First-principles data

r2SCAN run on Sc2MgMn2Ni2Cu2Sb5 (space group R3m) finished: ΔE_f = -0.53 eV per atom
r2SCAN run on CuAl3Si2O10 (space group Pca21) finished: crystallographic density D_x = 3.55 g/cm^3, ΔE vs. competing phases = 50 meV atom⁻¹, cohesive energy (E_coh) = 6.01 eV per atom
r²SCAN+rVV10 run on ZnBe3Se4 (space group Amm2) finished: modulus of rigidity = 47 GPa, Young's modulus = 116 GPa
r2SCAN run on BaTb2O4 (space group Pnma) (remark: 4f moments left out) finished: net spin moment = 0.00 μB per atom
r2SCAN run on AgCo2O4(101) (space group P2/m) finished: γ_surf = 0.76 J/m2
PBEsol run on Ti2TcAl (space group Pmma), (001) surface finished: work function Φ = 4.49 eV
HSE06 run on Ba6In2Al10O23(O2) (space group C2) finished: calculated bandgap = 5.03 eV
r2SCAN run on Pt6Al3Ge2Si (space group P2_1) finished: ΔE_f = -0.81 eV per atom
r2SCAN run on TlScSiS4 (space group C2/m) finished: mean atomic volume = 25.3 Å³ per atom
r2SCAN run on CoGaAl2O6 (space group P2/c) finished: crystallographic density D_x = 5.27 g/cm^3, ΔE vs. competing phases = 24 meV atom⁻¹, cohesive energy (E_coh) = 5.66 eV per atom
r2SCAN run on Th(OH)2F2 (space group P42/mbc) finished: ΔE_f = -2.82 eV per atom
r2SCAN run on RbHf5Zr2N8 (space group P-6m2) finished: bulk modulus B = 204 GPa
r2SCAN run on Ba8Zr3Sb4O24 (space group Pm-3m) finished: ΔE_f = -2.85 eV per atom
r²SCAN+rVV10 run on In4Te3Se (space group P2/c), (121) surface finished: work function Φ = 4.50 eV
LDA run on Sc12V8C19 (space group R-3m) finished: ΔE_f = -0.62 eV per atom
r2SCAN run on Cu4S3 (space group P2_12_12) (remark: the magnetic order is undecided) finished: net spin moment = 0.03 μB per atom
HSEsol run on CuAg7In24As16Se16 (space group P-42m) finished: crystallographic density D_x = 5.73 g/cm^3, ΔE vs. competing phases = 8 meV atom⁻¹
r2SCAN run on SrRh (space group Cmcm) finished: ΔE_f = -0.24 eV per atom
r²SCAN+rVV10 run on SrPbCdF6 (space group P-3m1) finished: ΔE_f = -3.12 eV per atom
r²SCAN+rVV10 run on CsLa3SnTe3 (space group Pmmn) finished: ΔE_f = -1.58 eV per atom
r²SCAN+rVV10 run on SnTcSb10As12Te36 (space group Pm) finished: net spin moment = 0.00 μB per atom
r2SCAN run on double perovskite Sr2SmSbO6 finished: bulk modulus B = 141 GPa
r²SCAN+rVV10 run on Na6Ca(SO4)4 (space group C2) finished: ΔE_f = -2.09 eV per atom
r²SCAN+rVV10, averaged at 300 K run on PbSn3(SO4)4F8 (space group P1) finished: average effective mass of holes = 8.36 m0